Relaxed structures from a DFT study of a free-standing (001) film of 10 cation layers cut from rutile (P42/mnm) TiO2; 2×2 cell, with 8 H2O taken up on each face per 84 Å² cell

They can include metastable forms, forms that only their symmetry keeps from distorting, and reference structures, such as a clean host or a free molecule. Many lattices were held, and may come from another functional. Learned potentials proposed many of the starting structures, and made any amorphous part.

A film (32 H, 96 O and 40 Ti atoms), relaxed in r2SCAN+rVV10:
168
Lattice="9.1678 0 0 0 9.1678 0 0 0 31.9" pbc="T T F"
H 8.562 5.567 6.998
H 7.971 0.246 7.132
H 4.884 7.86 7.124
H 3.721 1.511 7.441
H 2.795 5.309 7.617
H 0.689 2.868 7.65
H 1.848 8.514 7.654
O 3.443 0.68 7.843
O 8.154 0.874 7.839
O 5.677 3.748 7.825
H 6.534 4.22 7.765
O 8.084 5.532 7.834
O 0.971 8.126 7.822
O 5.548 8.074 7.791
O 1.033 3.748 7.866
O 3.652 5.659 7.897
H 5.879 2.852 8.18
H 5.784 7.208 8.216
H 1.143 7.257 8.277
H 6.729 1.113 8.554
H 2.463 3.438 8.626
H 7.99 7.038 8.592
H 2.146 1.105 8.678
H 3.427 7.024 8.681
O 5.954 1.397 9.133
Ti 9.116 4.593 9.181
O 1.393 1.337 9.305
O 3.212 3.247 9.259
Ti 4.539 4.761 9.332
O 7.883 7.73 9.298
Ti 4.516 0.089 9.383
Ti 9.048 0.133 9.353
O 7.871 3.244 9.441
O 1.272 5.989 9.374
O 5.882 6.01 9.394
O 3.272 7.752 9.357
O 3.702 0.926 10.747
Ti 6.882 2.458 10.724
O 5.426 3.666 10.748
Ti 2.128 6.83 10.722
O 8.217 0.887 10.752
Ti 2.242 2.405 10.822
O 0.93 3.701 10.79
O 3.636 5.481 10.824
O 8.228 5.494 10.818
Ti 6.84 6.809 10.753
O 0.895 8.301 10.792
O 5.526 8.333 10.764
O 1.394 1.408 12.234
O 7.761 3.195 12.243
Ti 9.152 4.61 12.242
O 5.972 1.403 12.267
O 3.192 3.173 12.262
Ti 4.569 4.598 12.292
O 1.37 5.992 12.273
O 5.958 5.988 12.264
O 3.199 7.791 12.268
O 7.768 7.782 12.277
Ti 0.024 9.092 12.306
Ti 4.62 9.108 12.284
O 3.686 0.897 13.735
O 8.281 0.91 13.735
Ti 2.296 2.22 13.735
Ti 6.853 2.226 13.685
O 0.888 3.685 13.725
O 5.482 3.695 13.736
O 3.677 5.47 13.73
O 8.259 5.475 13.733
Ti 2.347 6.896 13.7
Ti 6.916 6.881 13.727
O 0.898 8.278 13.732
O 5.483 8.269 13.741
Ti 4.604 0 15.246
O 1.394 1.397 15.216
O 5.973 1.39 15.206
O 3.186 3.185 15.208
O 7.772 3.189 15.216
Ti 4.625 4.543 15.239
Ti 9.144 4.5 15.179
O 1.395 5.982 15.205
O 5.974 5.983 15.214
O 3.191 7.772 15.21
O 7.764 7.778 15.212
Ti 9.127 0.035 15.265
Ti 2.267 6.833 16.616
O 3.679 0.897 16.684
O 8.269 0.9 16.688
Ti 2.305 2.333 16.673
Ti 6.846 2.284 16.705
O 0.894 3.684 16.693
O 5.479 3.686 16.682
O 3.682 5.48 16.688
O 8.268 5.489 16.69
Ti 6.86 6.836 16.676
O 0.892 8.272 16.686
O 5.474 8.279 16.696
Ti 9.139 4.588 18.149
O 1.404 1.392 18.165
O 5.975 1.409 18.169
O 3.189 3.186 18.163
O 7.763 3.198 18.162
Ti 4.514 4.629 18.217
O 1.387 5.973 18.156
O 5.975 5.985 18.166
O 3.181 7.776 18.167
O 7.762 7.778 18.17
Ti 0.035 9.096 18.204
Ti 4.493 9.142 18.168
O 8.28 0.921 19.619
Ti 2.198 2.296 19.609
Ti 6.88 2.298 19.637
O 0.903 3.697 19.625
O 3.69 5.491 19.633
O 8.267 5.5 19.636
Ti 2.236 6.832 19.613
Ti 6.874 6.901 19.625
O 0.91 8.264 19.629
O 5.457 8.263 19.644
O 3.699 0.905 19.672
O 5.477 3.696 19.655
Ti 4.68 0.06 21.077
O 1.413 1.403 21.107
O 5.992 1.358 21.11
O 3.174 3.237 21.149
O 7.774 3.235 21.082
Ti 9.085 4.598 21.132
O 1.45 5.937 21.129
O 3.211 7.755 21.145
O 7.76 7.83 21.074
Ti 9.112 0.168 21.172
Ti 4.747 4.57 21.181
O 5.962 6.023 21.15
O 8.277 1.024 22.526
O 5.524 3.58 22.457
O 8.308 5.588 22.502
Ti 2.368 6.94 22.507
O 0.867 8.189 22.534
O 3.61 0.891 22.598
Ti 2.418 2.413 22.557
O 0.845 3.567 22.603
Ti 7.051 6.911 22.577
O 5.531 8.238 22.639
Ti 6.88 2.334 22.718
O 3.685 5.505 22.761
H 3.38 0.134 23.224
H 0.143 8.036 23.214
H 0.152 3.47 23.31
H 3.399 4.736 23.343
H 5.72 8.983 23.274
H 0.377 1.147 23.625
H 5.149 5.565 23.725
H 0.327 5.678 23.668
O 6.034 1.258 24.038
O 7.945 7.81 24.005
O 1.246 1.317 24.08
O 3.159 3.306 24.067
O 7.808 3.383 24.062
H 6.522 4.911 24.131
O 6.046 5.767 24.076
O 1.194 5.908 24.099
O 2.959 8.016 24.052
H 1.633 0.44 24.247
H 5.156 1.602 24.257
H 7.591 8.665 24.282
H 3.793 7.739 24.45
H 2.53 3.497 24.771
H 0.982 6.571 24.767
H 7.836 2.912 24.902

A film (32 H, 96 O and 40 Ti atoms), relaxed in r2SCAN+rVV10:
168
Lattice="9.1678 0 0 0 9.1678 0 0 0 31.8" pbc="T T F"
H 5.072 8.045 6.981
H 5.777 4.312 7.074
H 8.869 5.882 7.087
H 7.532 9.166 7.349
H 0.794 3.027 7.466
H 1.732 8.484 7.541
H 3.915 1.732 7.609
H 2.737 5.265 7.621
O 7.959 0.775 7.746
O 8.197 5.675 7.748
O 3.567 0.852 7.818
O 5.578 3.697 7.787
O 1.109 3.874 7.807
O 3.616 5.649 7.782
O 0.877 8.14 7.831
O 5.607 8.135 7.778
H 7.19 1.189 8.215
H 3.442 6.514 8.248
H 7.973 6.541 8.181
H 7.061 3.435 8.511
H 2.13 1.148 8.587
H 2.421 3.478 8.62
H 1.128 6.747 8.638
H 5.753 6.71 8.553
Ti 4.641 9.152 9.123
O 1.381 1.339 9.218
O 7.789 3.236 9.165
O 3.178 3.261 9.249
O 5.929 1.33 9.347
Ti 0.065 4.491 9.34
Ti 4.704 4.451 9.298
O 1.306 6.015 9.296
O 5.875 6.01 9.261
O 3.295 7.785 9.326
Ti 0.034 9.036 9.305
O 7.865 7.743 9.35
O 3.678 0.906 10.727
O 8.323 0.934 10.701
Ti 6.868 2.145 10.689
O 0.887 3.67 10.712
O 5.508 3.687 10.709
O 8.238 5.448 10.743
O 3.684 5.463 10.741
Ti 2.452 6.929 10.675
Ti 6.928 6.933 10.691
Ti 2.364 2.205 10.781
O 0.93 8.278 10.77
O 5.52 8.262 10.765
O 1.398 1.413 12.208
O 5.992 1.396 12.193
O 3.185 3.186 12.192
O 7.774 3.192 12.213
Ti 9.133 4.648 12.241
O 1.387 5.972 12.221
O 5.98 5.977 12.235
O 3.205 7.776 12.22
O 7.787 7.782 12.219
Ti 4.611 9.14 12.173
Ti 4.569 4.681 12.257
Ti 0.021 9.161 12.259
O 3.694 0.909 13.678
O 8.269 0.902 13.686
Ti 2.263 2.362 13.688
Ti 6.911 2.376 13.651
O 0.896 3.693 13.689
O 5.465 3.683 13.689
O 3.684 5.486 13.688
O 8.265 5.494 13.694
Ti 2.225 6.847 13.655
Ti 6.867 6.893 13.672
O 0.905 8.29 13.683
O 5.485 8.285 13.684
Ti 4.566 0.065 15.102
Ti 9.122 0.049 15.204
O 1.395 1.41 15.162
O 5.975 1.4 15.168
O 3.187 3.197 15.169
O 7.772 3.2 15.157
Ti 4.62 4.557 15.211
Ti 9.131 4.579 15.215
O 1.393 5.987 15.16
O 5.976 5.987 15.161
O 3.191 7.78 15.16
O 7.766 7.783 15.167
O 3.678 0.906 16.638
O 8.275 0.912 16.642
Ti 2.295 2.294 16.625
O 0.891 3.69 16.644
O 5.487 3.697 16.638
O 3.684 5.482 16.64
O 8.271 5.486 16.643
Ti 2.333 6.913 16.58
Ti 6.814 6.914 16.618
O 0.892 8.275 16.636
O 5.48 8.28 16.649
Ti 6.821 2.243 16.658
O 1.403 1.394 18.116
O 5.972 1.408 18.12
O 3.189 3.189 18.114
O 7.765 3.2 18.121
Ti 9.157 4.586 18.124
O 1.39 5.979 18.11
O 5.977 5.99 18.119
O 3.187 7.781 18.107
O 7.768 7.779 18.12
Ti 4.538 9.165 18.097
Ti 4.517 4.612 18.171
Ti 0.04 9.096 18.155
O 3.704 0.907 19.612
O 8.274 0.915 19.576
Ti 2.207 2.302 19.566
Ti 6.926 2.338 19.61
O 0.912 3.696 19.576
O 5.477 3.699 19.61
O 3.696 5.495 19.589
O 8.266 5.5 19.593
Ti 2.233 6.823 19.554
Ti 6.878 6.887 19.556
O 0.914 8.274 19.58
O 5.468 8.274 19.595
Ti 4.679 0.08 21.008
O 7.78 3.239 21.038
O 7.764 7.819 21.035
Ti 9.121 0.161 21.122
O 1.416 1.401 21.059
O 5.985 1.386 21.075
O 3.193 3.221 21.094
Ti 4.736 4.578 21.131
Ti 9.112 4.641 21.112
O 1.437 5.951 21.06
O 5.959 6.026 21.104
O 3.213 7.769 21.089
O 8.272 1.014 22.476
Ti 2.43 2.417 22.516
O 0.863 3.575 22.544
O 5.542 3.631 22.451
O 8.322 5.593 22.456
Ti 7.017 6.92 22.509
Ti 2.392 6.956 22.459
O 0.865 8.186 22.501
O 3.615 0.894 22.552
O 3.65 5.504 22.636
O 5.54 8.251 22.591
Ti 6.89 2.332 22.671
H 3.402 0.135 23.18
H 0.159 3.459 23.249
H 0.135 8.012 23.164
H 5.724 8.999 23.223
H 3.44 4.779 23.289
H 0.372 1.153 23.555
H 5.658 4.925 23.601
H 0.349 5.689 23.62
O 1.238 1.325 24.02
O 6.03 1.276 23.992
O 3.177 3.304 24.02
O 7.899 3.328 24.016
O 7.915 7.77 23.972
O 3.002 7.995 23.998
O 6.138 5.654 24.062
O 1.217 5.907 24.054
H 1.622 0.446 24.183
H 5.153 1.625 24.21
H 3.85 7.686 24.342
H 7.568 8.623 24.264
H 6.916 5.164 24.386
H 2.553 3.521 24.721
H 1.014 6.575 24.72
H 7.976 2.802 24.819

A film (32 H, 96 O and 40 Ti atoms), relaxed in r2SCAN+rVV10:
168
Lattice="9.1678 0 0 0 9.1678 0 0 0 31.9" pbc="T T F"
H 5.187 8.178 6.998
H 5.781 4.341 7.129
H 8.872 5.895 7.126
H 0.861 3.081 7.442
H 3.896 1.721 7.647
H 1.788 8.446 7.619
H 2.733 5.252 7.663
H 7.224 0.384 7.773
O 8.083 0.849 7.833
O 5.589 3.716 7.836
O 1.142 3.91 7.846
O 3.61 5.638 7.83
O 8.205 5.682 7.791
O 5.663 8.217 7.834
O 3.551 0.842 7.864
O 0.931 8.097 7.9
H 7.886 1.745 8.195
H 7.968 6.549 8.213
H 3.438 6.506 8.291
H 2.116 1.152 8.626
H 7.025 3.477 8.561
H 5.762 6.721 8.591
H 2.431 3.485 8.674
H 1.159 6.729 8.689
O 7.798 3.193 9.139
Ti 4.633 9.161 9.177
O 1.371 1.343 9.262
O 3.187 3.254 9.301
Ti 4.7 4.459 9.348
O 5.87 6.025 9.297
Ti 0.049 8.994 9.338
O 5.88 1.342 9.443
Ti 0.069 4.502 9.389
O 1.313 6.004 9.366
O 7.868 7.749 9.396
O 3.311 7.769 9.38
Ti 6.859 2.125 10.736
Ti 2.455 6.935 10.738
Ti 6.912 6.942 10.75
O 3.654 0.888 10.789
O 8.325 0.923 10.756
Ti 2.352 2.19 10.819
O 0.88 3.662 10.752
O 5.532 3.703 10.752
O 8.224 5.425 10.768
O 3.691 5.456 10.793
O 0.947 8.276 10.829
O 5.524 8.259 10.819
O 5.988 1.393 12.247
O 3.191 3.18 12.233
Ti 4.607 9.144 12.237
Ti 0.008 0.012 12.297
O 1.393 1.416 12.261
O 7.778 3.188 12.271
Ti 9.123 4.636 12.29
Ti 4.583 4.672 12.293
O 1.386 5.965 12.273
O 5.985 5.976 12.28
O 3.214 7.763 12.281
O 7.794 7.77 12.265
O 3.695 0.901 13.729
O 8.269 0.892 13.738
Ti 2.274 2.375 13.724
Ti 6.918 2.366 13.713
O 0.898 3.69 13.732
O 5.468 3.679 13.738
O 3.689 5.476 13.736
O 8.266 5.488 13.743
Ti 2.21 6.847 13.713
Ti 6.875 6.89 13.731
O 0.908 8.287 13.736
O 5.492 8.281 13.735
Ti 4.569 0.048 15.158
O 1.396 1.406 15.206
O 5.976 1.397 15.223
O 3.187 3.194 15.217
O 7.774 3.195 15.211
Ti 4.609 4.576 15.228
O 1.396 5.977 15.213
O 5.977 5.983 15.21
O 3.195 7.77 15.215
O 7.772 7.775 15.217
Ti 9.14 0.014 15.256
Ti 9.143 4.587 15.271
O 3.675 0.901 16.684
O 8.278 0.905 16.694
Ti 6.846 2.234 16.711
Ti 2.276 2.274 16.652
O 0.893 3.684 16.695
O 5.484 3.692 16.687
O 3.69 5.471 16.696
O 8.273 5.481 16.689
Ti 2.325 6.927 16.66
Ti 6.816 6.909 16.688
O 0.899 8.272 16.685
O 5.482 8.275 16.698
Ti 4.551 0.025 18.147
O 1.405 1.39 18.163
O 5.966 1.408 18.169
O 3.195 3.179 18.164
O 7.762 3.201 18.174
Ti 4.548 4.555 18.153
Ti 9.154 4.575 18.183
O 1.396 5.974 18.169
O 5.984 5.979 18.171
O 3.193 7.77 18.165
O 7.776 7.767 18.167
Ti 0.002 9.12 18.231
O 8.284 0.91 19.613
Ti 2.208 2.312 19.596
O 0.898 3.684 19.62
O 3.691 5.462 19.636
Ti 2.249 6.829 19.622
Ti 6.869 6.872 19.627
O 0.925 8.271 19.637
O 5.486 8.275 19.614
O 3.698 0.901 19.667
Ti 6.952 2.306 19.693
O 5.48 3.698 19.677
O 8.265 5.493 19.655
Ti 4.672 0.027 21.051
O 1.371 1.45 21.117
O 6.013 1.351 21.112
O 7.781 3.191 21.138
Ti 4.699 4.677 21.067
O 1.438 5.933 21.129
O 5.938 6.032 21.12
O 3.275 7.721 21.106
O 7.776 7.826 21.089
Ti 0.011 0.029 21.224
O 3.161 3.243 21.162
Ti 9.124 4.677 21.181
O 0.969 8.227 22.424
O 3.609 0.893 22.535
Ti 2.362 2.373 22.504
O 5.495 3.598 22.539
O 8.199 5.529 22.451
O 8.288 0.926 22.628
Ti 2.332 7.065 22.552
O 5.554 8.251 22.625
Ti 6.975 2.209 22.703
O 0.862 3.642 22.72
O 3.681 5.533 22.724
Ti 7.092 6.973 22.653
H 3.439 0.165 23.216
H 4.825 3.422 23.236
H 0.087 3.431 23.342
H 3.365 4.792 23.295
H 5.728 8.976 23.285
H 5.074 5.724 23.624
H 0.426 1.091 23.69
H 0.982 5.116 23.713
O 5.953 1.31 24.011
O 3.322 3.217 23.997
O 7.867 3.301 24.047
H 6.387 4.958 24.039
O 5.971 5.841 24.041
O 3.016 8.105 24.048
H 8.12 8.679 23.955
O 1.308 1.28 24.104
O 1.242 5.99 24.077
O 7.957 7.729 24.077
H 5.041 1.592 24.163
H 0.41 6.492 24.2
H 1.708 0.405 24.276
H 3.767 7.772 24.549
H 7.885 2.86 24.902
H 2.952 3.239 24.883
